First-principles data

| Crystal | Case | Theory | Remark | Binding energy (positive = bound) relative to interstitial H located 7.1 Å into the Si, with the Fermi level at the Si valence band maximum [eV] | Energy required to move the bound H to an interstitial site 7.1 Å into the Si when the Fermi level lies at mid-gap of Si [eV] | Binding energy relative to interstitial H at a depth of 7.1 Å in the Si (positive if bound) with the Fermi level at the Si conduction band minimum [eV] |
|---|---|---|---|---|---|---|
| Al_Si + H near the SiO2/Si(001) interface | at a depth of 3.6 Å in the Si from interface 1 | r2SCAN | one site in one model; not checked against measurements | 1.18 | 1.18 | 0.81 |